DFT results

Formula & Symmetry & System & Theory & Remark & Result \\
\hline
cassiterite (SnO$_2$) & - & substitutional sulfur impurity at the oxygen site (SO), charge +1, spin 1/2, about C2v symmetry, nucleus: Sn with 5 O at 1.96 to 2.10 Å and 1 S at 2.40 Å, 2.4 Å from the atom with the most spin, mean of 2 alike & HSE06 & this charge is never the stable one & net spin on the atom (in its Voronoi cell) -0.005 electrons; net s spin on the atom (in its PAW sphere) -0.003 electrons; net p spin on the atom (in its PAW sphere) -0.005 electrons; net d spin on the atom (in its PAW sphere) -0.002 electrons; net f spin on the atom (in its PAW sphere) 0.001 electrons \\
Si & - & selenium–zinc defect pair (SeSi–ZnSi), charge +1, spin 1/2, about Cs symmetry, nucleus: Si with 4 Si at 2.35 to 2.36 Å, 3.8 Å from the atom with the most spin, mean of 2 alike, the lower in isotropic coupling's size of 2 such & r²SCAN on HSE06 geometries & probably depends on the cell's size & net spin on the atom (in its Voronoi cell) 0.014 electrons \\
AlN & - & substitutional molybdenum impurity at the aluminum site (MoAl), charge 0, spin 1/2, about Cs symmetry, nucleus: Mo with 5 N at 1.98 to 2.63 Å, part of the defect and with the most spin & r²SCAN on HSE06 geometries & the ground state is unsure & net spin on the atom (in its Voronoi cell) 0.780 electrons \\
cubic Y2O3 & Ia-3 & Al on Y's site next to Al on Y's site, charge -1, spin 1/2, on the Y site with 6 O at a mean 2.28 Å and the Y site with 6 O at a mean 2.28 Å, about C1 symmetry, nucleus: Y with 6 O at 2.23 to 2.39 Å, 3.76 Å from the atom with the most spin & PBEsol on HSE06 geometries & - & net spin on the atom (in its Voronoi cell) 0.161 electrons \\
GaP & - & magnesium–vacancy defect pair (MgGa–VP), charge -1, spin 1/2, about Cs symmetry, nucleus: Ga with 3 P at 2.38 to 2.41 Å, with the most spin & HSE06 & - & net spin on the atom (in its Voronoi cell) 0.374 electrons; net s spin on the atom (in its PAW sphere) 0.117 electrons; net p spin on the atom (in its PAW sphere) 0.179 electrons; net d spin on the atom (in its PAW sphere) 0.001 electrons \\
ordered Hf$_{0.5}$Zr$_{0.5}$O$_2$ & Pc & strontium–tungsten defect pair (SrHf–WHf), polar orthorhombic phase, Hf and Zr in alternate (001) planes, charge +1, spin 1/2, about C1 symmetry, nucleus: Hf with 7 O at 2.03 to 2.27 Å, 2.08 Å from the atom with the most spin & PBEsol on HSE06 geometries & this charge is never the stable one & net spin on the atom (in its Voronoi cell) -0.009 electrons \\
4H-SiC & - & arsenic–chlorine defect pair (AsSi–ClC), 4H polytype, charge +1, spin 1/2, on the hexagonal site of C and the hexagonal site of Si, about Cs symmetry, nucleus: C with 4 Si at 1.86 to 1.89 Å, 4.39 Å from the atom with the most spin, mean of 2 alike & r²SCAN on HSE06 geometries & - & net spin on the atom (in its Voronoi cell) 0.013 electrons \\
zircon-type HfSiO$_4$ & - & boron–phosphorus defect pair (BSi–PSi), charge +1, spin 1/2, about Cs symmetry, nucleus: Hf with 8 O at 2.07 to 2.34 Å, 3.91 Å from the atom with the most spin & DD-PBE0 on HSE06 geometries & - & net spin on the atom (in its Voronoi cell) 0.000 electrons \\
monoclinic ZrO2 & P21/c & Os on Zr's site, charge 0, spin 1, about C1 symmetry, nucleus: Zr with 7 O at 2.04 to 2.31 Å, 3.41 Å from the atom with the most spin & r²SCAN on HSE06 geometries & - & net spin on the atom (in its Voronoi cell) 0.004 electrons \\
diamond (C) & - & nickel at a substitutional site (NiC), charge 0, spin 1, about C3v symmetry, nucleus: C with 4 C at 1.52 to 1.55 Å, 3.91 Å from the atom with the most spin, mean of 6 alike & r²SCAN on HSE06 geometries & - & net spin on the atom (in its Voronoi cell) 0.027 electrons \\
monoclinic HfO$_2$ & - & fluorine–lutetium defect pair (FO–LuHf), charge -1, spin 1/2, on the O site with 3 Hf at a mean 2.08 Å, about C1 symmetry, nucleus: Hf with 6 O at 2.07 to 2.28 Å and 1 F at 2.16 Å, with the most spin & PBEsol on HSE06 geometries & - & net spin on the atom (in its Voronoi cell) 0.223 electrons \\
corundum (Al$_2$O$_3$) & - & nitrogen–silicon defect pair (NO–SiAl), charge +1, spin 1/2, about C1 symmetry, nucleus: Si with 5 O at 1.77 to 1.91 Å and 1 N at 1.80 Å, part of the defect, 1.8 Å from the atom with the most spin & PBEsol on HSE06 geometries & - & net spin on the atom (in its Voronoi cell) -0.002 electrons \\
β-Si3N4 & P63/m & Rh on Si's site, charge 0, spin 1/2, about Cs symmetry, nucleus: Si with 4 N at 1.69 to 1.74 Å, 3.13 Å from the atom with the most spin, mean of 2 alike & DD-PBE0 on HSE06 geometries & - & net spin on the atom (in its Voronoi cell) 0.010 electrons \\
hexagonal La$_2$O$_3$ & P$\bar{3}$m1 & hafnium–vacancy defect pair (HfLa–VO), charge 0, spin 1/2, on the O site with 4 La at a mean 2.39 Å, about Cs symmetry, nucleus: La with 7 O at 2.36 to 2.69 Å, 3.9 Å from the atom with the most spin, mean of 2 alike & PBEsol on HSE06 geometries & this charge is never the stable one & net spin on the atom (in its Voronoi cell) 0.008 electrons \\
InP & - & substitutional platinum impurity at the indium site (PtIn), charge +1, spin 1, about Cs symmetry, nucleus: In with 4 P at 2.55 to 2.60 Å, 4.13 Å from the atom with the most spin, mean of 2 alike & r²SCAN on HSE06 geometries & the ground state is unsure & net spin on the atom (in its Voronoi cell) 0.024 electrons \\
MgO & Fm-3m & F on O's site next to N on O's site, charge +1, spin 1/2, about C2 symmetry, nucleus: Mg with 4 O at 2.02 to 2.10 Å, 1 N at 2.10 Å and 1 F at 2.25 Å, 2.1 Å from the atom with the most spin, mean of 2 alike & DD-PBE0 on HSE06 geometries & - & net spin on the atom (in its Voronoi cell) 0.000 electrons \\